rev-vdW-DF2//r2SCAN+rVV10 gives the reaction Hf(NMe2)4 → Hf(NMe2)3* + NMe2* (dissociative adsorption) on bare β-Si3N4(0001) (1.50 nm² cell) (remark: r2SCAN+rVV10 missed its lab check on barriers; a higher saddle may lie on the way; the saddle may be that of another motion) an activation barrier (from the adsorbed state) of 0.78 eV and a transition-state energy (relative to the separated reactants) of -4.83 eV. rev-vdW-DF2 gives CH₃CNCH₂(ads) → CH₃CNCH(ads) + H(ads) on Ni-terminated δ-Ni₂Si(100) (axes b < a < c) (remark: this method missed its lab check) an activation barrier from the adsorbed reactant of 0.84 eV. r2SCAN on HSE06 geometries gives interstitial N next to interstitial N in 4H-SiC (P63mc) (4H polytype, charge +1, spin 1/2, about C1 symmetry, nucleus: C with 4 Si at 1.79 to 1.91 Å, 2.79 Å from the atom with the most spin) (remark: this charge is never the stable one; in a test radical the isotropic part was over 25% off the all-electron value) an isotropic ¹³C hyperfine coupling a of 23.1 MHz and an axial ¹³C hyperfine coupling b (A∥ = a + 2b) of 3.63 MHz. PBEsol ΔSCF on r2SCAN+rVV10 geometries predicts that a C atom (in a molecule with no bond to the surface; bonded to 3 F and C; one of 2 alike) of intact adsorbed hexafluoroacetylacetone (enol) on amorphous SiO₂ with a surface OH density of 4.1 nm⁻² (adsorption density 0.69 nm⁻²) (remark: its lab check passed, but had no case like this; one small patch, and a learned potential made the glass; the surface is metastable, as it has a lower form) has a core-level C 1s binding energy (from the vacuum level of the adsorbate-free surface, calibrated to one measured line) of 298.15 eV. r2SCAN meta-GGA gives an O atom (bonded to 1 In, 1 Ga and 1 Zn; 2.48 Å from the defect) at interstitial H (charge -1; as H on metal; nearest metals Ga at 1.6 Å, Zn at 1.8 Å, Zn at 2.5 Å, Ga at 2.6 Å and Zn at 2.7 Å) in melt-quenched amorphous InGaZnO₄ (quench rate 3 K/ps) (remark: such values missed their lab check; a learned potential made the glass; usually not the lowest form at this charge) a quadrupole coupling C_Q of ¹⁷O of 3.00 MHz and a field-gradient asymmetry η of 0.40. r2SCAN-D4//ωB97X-D3(BJ) gives the gas-phase dissociative ionization e⁻ + CH2OMe → HCHO⁺ + CH3 + 2 e⁻ (parent molecule: methoxymethyl radical) (remark: not checked against measurements) a thermochemical threshold energy at 0 K of 10.99 eV. ωB97M-V/SMD//B3LYP-D4 predicts that the aqueous cleavage of the Hf-O bond of Hf(OH)2F-OHf(OH)3 (a cluster model of HfO2) by H2O2 (keeping its O-O bond) (3 further explicit waters, etchant at 1 mol/L, a path on which the metal first binds the new group) (remark: this method missed its lab check; no saddle was found, so a constrained structure stands in for it; includes the metal's uptake of water; the metal may hold too few waters; forms with a further bridge, which can be much lower, were left out) has an electronic energy of the first transition state relative to the separated reactants (Hf-O forms) of -124.3 kJ/mol. transition-state theory on rev-vdW-DF2//r2SCAN+rVV10 gives the reaction [CH3S]* + Hf(NMe2)4 → NMe2* + [CH3S]Hf(NMe2)3 (Hf(NMe2)4 = tetrakis(dimethylamido)hafnium) at a full inhibitor layer of methanethiol (bound by MeSH → CH3S* + ½ H2; 6.3 per nm²), less one molecule per cell, on clean ruthenium (0001) surface (supercell area 1.57 nm², p_gas = 10 Pa) (remark: not checked against measurements; no saddle was found; the products lie above the transition state; with estimated vibrations) a log10 of the net rate per site in s⁻¹, ignoring competing reactions (150 °C) of -15.8, a log10 of the net rate per site in s⁻¹, ignoring competing reactions (250 °C) of -12.3 and a log10 of the net rate per site in s⁻¹, ignoring competing reactions (350 °C) of -9.9. a collision-limit estimate on CCSD(T)//PBE0-D3(BJ) gives the gas-phase reaction Cu(nacnac)(NMe3) → Cu(nacnac) + NMe3 (nacnac: N,N'-dimethyl-2,4-pentanediiminato) (remark: not checked against measurements) a log10 of an upper bound on the high-pressure rate constant in s⁻¹ (200 °C) of 8.7, a log10 of an upper bound on the high-pressure rate constant in s⁻¹ (300 °C) of 10.4 and a log10 of an upper bound on the high-pressure rate constant in s⁻¹ (400 °C) of 11.6. r2SCAN+rVV10 gives the reaction Cl* + H* → HCl(g) (recombinative desorption) at the two atoms of one dimer (Si-Cl and Si-H) on otherwise Cl-covered Si(001) with a (2×1) reconstruction (2.36 nm² simulation cell) (remark: this method missed its lab check on barriers; the saddle may be that of another motion) an activation barrier of 2.61 eV, a reverse barrier (from the adsorbed products) of 0.13 eV and an overall barrier (largest rise from any state to a later one, desorption included) of 3.04 eV. PBE0-D3(BJ) gives gaseous [AlCl2(NEtMe)]2 a Al-Cl distance (centre to ligand) of 2.109 Å, a shortest Al-N distance (centre to ligand) of 1.941 Å, a longest Al-N distance (centre to ligand) of 1.944 Å, an intrinsic atomic orbital charge on the central Al of 1.01 e, a Bader charge on the central Al of 2.44 e and a distance between the two central atoms of 2.722 Å. r2SCAN meta-GGA predicts that an extra Mo atom in porous OSG (SiCOH) with CH3:Si = 2:3 (charge state +2, averaged over the lowest-energy site in each cell) (remark: this method missed its lab check; the glass is a bond-switching model) has a distance from Mo to its nearest atom of 2.16 Å. rev-vdW-DF2 gives CH3C(CH3)N adsorbed on Ni/Si-terminated NiSi(111) a shortest bond from adsorbate C to surface Si of 2.02 Å, a shortest bond from adsorbate N to surface Si of 1.79 Å, a C-C bond length within the adsorbate of 1.53 Å and a C-N bond length within the adsorbate of 1.49 Å. r2SCAN on r2SCAN+rVV10 geometries gives a free-standing (001) film of 6 cation layers cut from polar orthorhombic (Pca21) HfO2 (polar axis c, 1×2 cell, with 2 × (OH⁻ added on the positive face and H⁺ added on the negative face) per 52 Å² cell) (remark: not checked against measurements) a surface energy (mean of both faces, relative to the crystal and free H2O at 0 K) of 1.3 J/m2, an energy relative to the bulk monoclinic (P21/c) phase and free H2O at 0 K of 408.2 meV per cation and an energy of the crystal that it was cut from relative to the bulk monoclinic (P21/c) phase of 61.7 meV per cation. DD-PBE0 on HSE06 geometries predicts that Mg on Al's site next to a vacancy of Al in α-Al2O3 (R-3c) (charge -1, spin 1/2, about C1 symmetry, nucleus: Al with 6 O at 1.82 to 2.03 Å, 1.86 Å from the atom with the most spin) (remark: the ground state is unsure) has a quadrupole coupling eQVzz/h of ²⁷Al of -1.96 MHz and a net spin on the atom (in its Voronoi cell) of -0.004 electrons. BEEF-vdW on rescaled rev-vdW-DF2 geometries gives Ti in place of one Ta atom 4.6 Å below the Ta(110) surface (remark: the same calculation in rev-vdW-DF2 missed its lab check on pure metals) a substitution energy (Ti taken from solid Ti, Ta returned to solid Ta) of 0.18 eV.